Formula  Space group  System  Theory  Remark  Result
SiGe (space group F-43m) doped with 8.7×10²⁰ cm⁻³ P occupying 3.7% of the Ge sublattice  -  ordered alloy, periodic array of neutral dopants, at the undoped r2SCAN lattice, no spin-orbit coupling  DFT-r2SCAN  not checked against measurements; the Fermi level is uncertain  Fermi level above the conduction band edge 0.249 eV
Ta at the Mo(110)/TiN(001) coincidence interface  -  one solute atom per 0.84 nm², matched at 12:10 surface cells, rotated by 26.2°, TiN strained by -1.9% and -4.1%  RPBE  the same calculation in r2SCAN missed its lab check; an idealized interface, with no sites tried inside the TiN; the fracture surfaces are metastable  Rice-Wang change in the work of separation per solute atom (negative if embrittling) (solute on the Mo fracture surface) 0.04 eV
zinc-blende InP  -  C(In) center, with the pure elements as reservoirs  rev-vdW-DF2 with HSE06 band edges  not checked against measurements  formation energy with Fermi level in mid gap 3.95 eV; most stable charge with Fermi level in mid gap 1 e
non-crystalline SiO2 with 4.1 surface OH groups per square nanometer  -  reaction benzotriazole → C6H4N3* + H* (by N-H scission, opening one of the surface's Si-O bonds), 1.45 nm² cell  r2SCAN+rVV10  not checked against measurements; one patch of a glass that a learned potential made; the slab has a lower form  reaction energy (from the separated reactants to the adsorbed products) -0.47 eV
hexagonal La2O3(0001) with no adsorbed species  -  reaction La(hfac)2* + Hhfac(g) → La(hfac)3* + H* (on O) at a top La atom (originally bonded to 6 O), 1.20 nm² cell  r2SCAN+rVV10  not checked against measurements; a state may be metastable; crowded by its periodic images  reaction energy of the ligand's uptake -2.40 eV
clean W(110) surface  -  one impact of a neutral 25 eV F atom, incident along the normal, aimed at a point 0.1 Å from the highest W atom, on a line that passes 0.10 Å from W at the top and 1.48 Å from W 2.1 Å below the top, slab at 0 K, depths below the host's highest atom, negative above it  r2SCAN molecular dynamics  the pseudopotentials make the closest collision's repulsion too high; one trajectory, not a mean  depth of the projectile (at 0.5 fs) -3.11 Å; depth of the projectile (at 4.3 fs) -2.48 Å; depth of the projectile (at 8 fs) -1.85 Å; depth of the projectile (at 12.7 fs) -1.18 Å; depth of the projectile (at 13.4 fs) -1.17 Å; depth of the projectile (at 18.9 fs) -1.76 Å
reaction Ru(C6H6)(chd)* + O* → Ru(cyclo[CCHCHCHCHCH])(chd)* + OH* on Ru(0001)  -  chd: 1,3-cyclohexadiene  harmonic transition-state theory on RPBE//rev-vdW-DF2  -  log10 of the forward rate constant in s⁻¹ (200 °C, per site at unit coverages) -1.8; log10 of the forward rate constant in s⁻¹ (300 °C, per site at unit coverages) 0.8; log10 of the forward rate constant in s⁻¹ (400 °C, per site at unit coverages) 2.6; log10 of the backward rate constant in s⁻¹ (300 °C, per site at unit coverages) -8.9
AlMe3 adsorbed on amorphous HfO2 with 6.7 F per nm²  -  coverage 0.84 per nm², intact  ωB97M-V//r2SCAN+rVV10  not checked against measurements; one small patch, and a learned potential made the glass; the surface is metastable, as it has a lower form  adsorption energy (against half a free Al2Me6 molecule) -1.27 eV
pristine, atomically flat Al(111) surface of fcc Al  -  primitive surface cell  r2SCAN + Boltzmann transport  this method missed its lab check  diffuseness 1 - p of electron scattering (share of drift momentum lost, 0 if specular) 0.484; added resistivity times thickness per surface of a thick film 4.58 μΩ cm nm; diffuseness 1 - p of electron scattering (share of drift momentum lost, 0 if specular) (before relaxation) 0.484; added resistivity times thickness per surface of a thick film (if it were fully diffuse) 9.47 μΩ cm nm
gas-phase dissociation Mg(OH)(OtBu)⁻ → Mg(OtBu) + OH⁻  -  -  ωB97M-V//ωB97X-D3(BJ)  not checked against measurements  dissociation energy at 0 K 3.27 eV
the gas-phase dissociation CH3CHF → CH3CF + H  -  parent molecule: 1-fluoroethyl radical  ωB97M-V//ωB97X-D3(BJ)  not checked against measurements  bond dissociation energy at 0 K 3.66 eV
zinc-blende GaAs  F-43m  Ge on Ga's site, charge +1, no free-carrier scattering, 1e20 defects/cm³  PBEsol (partly with r2SCAN force constants) + T-matrix and Boltzmann transport  the same calculation in r2SCAN missed its lab check on dopants that give free carriers  mean phonon-defect scattering rate from the mass change alone (0.5 THz) 2.4e-05 ns⁻¹; mean phonon-defect scattering rate from the mass change alone (1 THz) 0.00051 ns⁻¹; mean phonon-defect scattering rate from the mass change alone (1.5 THz) 0.0052 ns⁻¹; mean phonon-defect scattering rate from the mass change alone (2 THz) 0.046 ns⁻¹; mean phonon-defect scattering rate from the mass change alone (3 THz) 0.077 ns⁻¹; mean phonon-defect scattering rate from the mass change alone (4 THz) 0.014 ns⁻¹
clean Mo(110) surface  -  reaction MoO2Cl2 → MoO2Cl* + Cl* at a full inhibitor layer of butylphosphonic acid (bound by BuPO3H2 → PC4H10O3* + ½ H2; 5.9 per nm²), less one molecule per cell,, 1.54 nm² cell, gas at 10 Pa  transition-state theory on r2SCAN+rVV10  not checked against measurements; from a constrained structure, not a true saddle; other bonds change too; the adsorbed precursor is ionized, so this holds only at about one per cell; the product can fall back, so it assumes a further step that takes 1 s; the reference layer relaxed to a lower form; the top may be a constrained point on the way into the layer; with estimated vibrations  log10 of the net rate per site in s⁻¹, ignoring competing reactions (250 °C) -3.7; log10 of the net rate per site in s⁻¹, ignoring competing reactions (400 °C) -3.1; log10 of the net rate per site in s⁻¹, ignoring competing reactions (550 °C) -4.1
β-Si3N4(0001) surface with 6.0 NH2/nm² and 6.0 NH/nm²  -  reaction N-Ti(NMe2)3* + NH3 → N-Ti(NH2)(NMe2)2* + HNMe2 (co-reactant's ligand exchange; following N-H* + Ti(NMe2)4 → N-Ti(NMe2)3* + HNMe2; the grafted Ti is bonded to one NH of the surface), 1.50 nm² cell  r2SCAN+rVV10  not checked against measurements; includes a rearrangement after desorption  desorption energy of the gaseous product -0.18 eV
CuAl2  I4/mcm  complex of two titanium atoms replacing two aluminum atoms, θ phase structure, 96-site supercell, 2.72 Å apart, on lattice sites 2.69 Å apart, sharing no host neighbours  RPBE on rescaled r2SCAN geometries  not checked against measurements; may not be converged with the k-mesh  binding energy (positive if they attract) -0.053 eV
I41/amd TiO2 (anatase) as a freestanding (001) slab 6 cation layers thick  -  2×2 cell, with 3 H2O taken up on each face per 57 Å² cell  r2SCAN+rVV10  the same calculation in HSE06 missed its lab check; sensitive to the arrangement of H; the k-mesh can miss a band edge  ionisation energy (from the bulk band edge, mean of both faces) 7.13 eV
interstitial H in amorphous Ga-Zn-O with an Ga/Zn atomic ratio of 1/2  -  156-atom sample no. 7, Fermi level at the conduction band minimum, against ½H2  DD-PBE0  a learned potential made the glass; the activation energy is too high, to judge by measurements  lowest formation energy plus long-range migration barrier (charge +1) 1.05 eV
oxygen vacancy in 10:1:1 amorphous In-Ga-Zn oxide (In:Ga:Zn cation ratio)  -  mean over samples  DD-PBE0 + transition-state theory with r2SCAN prefactors  a learned potential made the glass; not checked against measurements  activation energy of the defect's diffusivity (charge +2, 100 to 400 °C) 1.27 eV
the gas-phase dissociative electron attachment e⁻ + TeH(vinyl) → TeH⁻ + C2H3  -  -  B2GP-PLYP-D3(BJ)//ωB97X-D3(BJ)  not checked against measurements  thermochemical threshold energy at 0 K 0.64 eV
La3Ni3Zn  Cmcm  r2SCAN structure, axes a < b < c  DFT-PBEsol  -  mean Fermi velocity 2.91 ×10⁵ m/s
β-SiC  -  Li(i) center, charge +1, no free-carrier scattering  HSE06 (partly with r2SCAN force constants) + T-matrix and Boltzmann transport  the same calculation in r2SCAN missed its lab check on dopants that give free carriers; the defect's scattering is probably a little low; may not be converged in the phonon mesh  threshold defect concentration (lowering the lattice thermal conductivity at 300 K by 10%) 2.9e+19 cm⁻³; threshold defect concentration (lowering the lattice thermal conductivity at 300 K by 50%) 6.3e+20 cm⁻³
orthorhombic antipolar ZrO2 (space group No. 61, Pbca) containing lead on 9.38% of its cation sites and charge-balancing oxygen vacancies on 4.69% of its O sites  -  stress-free, one quasi-random Zr29Pb3O61 cell  r2SCAN+rVV10  -  effective coordination number of Pb 5.6; mean bond length of Pb 2.427 Å; effective coordination number of Zr 6.5; mean bond length of Zr 2.138 Å; effective coordination number of O 3.3; mean bond length of O 2.144 Å
gas-phase dissociative electron attachment e⁻ + Si(OEt)2 → Si(OEt)⁻ + OEt  -  -  PBE0-D3(BJ)//ωB97X-D3(BJ)  not checked against measurements; a structure keeps a stray imaginary mode  thermochemical threshold energy at 0 K 3.95 eV
interstitial H inside the layer in free-standing monolayer 1T-ZrS2  -  -  rev-vdW-DF2  -  most stable charge with Fermi level in mid gap 1 e
Si(100)-(2×1), with one H on each dimer atom  -  etch step (*Si)2(*SiH)SiH + HF(g) + NH3(g) → (*Si)2(*SiH)SiF + H2(g) + NH3(g) (HF replacing H, with NH3 as the proton's relay), 1.18 nm² cell  rev-vdW-DF2//r2SCAN+rVV10  r2SCAN+rVV10 missed its lab check on barriers; a barrierless path may exist; a higher saddle may lie on the way; the saddle covers only a later part of the step; the saddle covers only part of the step  reverse barrier (from the adsorbed products) 0.98 eV
amorphous InGaZnO4 of low density (5.53 g/cm³)  -  O atom (bonded to 1 In, 1 Ga and 2 Zn at 1.91 to 2.41 Å), defect-free, quenched sample 6  HSE06 on r2SCAN geometries  such values missed their lab check; a learned potential made the glass  quadrupole coupling C_Q of ¹⁷O 2.82 MHz
3C-SiC (F-43m) with P on 0.926% of the C sites (4.5×10²⁰ cm⁻³)  -  periodic array of neutral dopants, at the undoped r2SCAN lattice, no spin-orbit coupling  DFT-r2SCAN  not checked against measurements  Fermi level above the conduction band edge 0.293 eV
wurtzite GaN with Zn on 8.33% of the cation sites and Ti on 8.33% of the cation sites  -  stress-free, one quasi-random Ga40Zn4Ti4N48 cell, uniform polarization reversal through the layered hexagonal structure  DFT (LDA)  not checked against measurements  switching barrier 365.6 meV per formula unit; energy of the reversed state relative to the start, with the dopants left in place 1.3 meV per formula unit; spontaneous polarization (half the charge switched along c) 134.2 μC/cm²
LaMg3  Fm-3m  r2SCAN structure  LAK  -  mean Fermi velocity 6.51 ×10⁵ m/s
reaction Ir(EtCp)(cod)* → Ir(cyclo[CCH2CH2CHCHCH2CH2CH])(EtCp)* + H* on Ir(111) precovered with 5.6 NH per nm²  -  1.61 nm² cell, cod: 1,5-cyclooctadiene  harmonic transition-state theory on r2SCAN+rVV10//rev-vdW-DF2  the same calculation in rev-vdW-DF2 missed its lab check on clean surfaces' barriers; the layer has a lower arrangement that the search missed; the layer rearranges into a higher form than its reference, and a lower one may exist; the search may have missed a lower arrangement of the layer; any barrier to entering the layer is left out; may be too fast, as any rise to the separated fragments isn't counted  log10 of the reaction probability per collision from the gas (300 °C, if the layer doesn't block it) -2.3
gas-phase dissociative electron attachment e⁻ + VMe → V + CH3⁻  -  -  B2GP-PLYP-D3(BJ)//ωB97X-D3(BJ)  not checked against measurements; a ground state's spin is unsure  thermochemical threshold energy at 0 K 2.14 eV
hcp Ca  -  -  PBEsol + Boltzmann transport  -  phonon-limited resistivity at 373 K (along a) 11.5 μΩ cm; phonon-limited resistivity at 373 K (along c) 9.50 μΩ cm; phonon-limited resistivity at 373 K (averaged over directions) 10.8 μΩ cm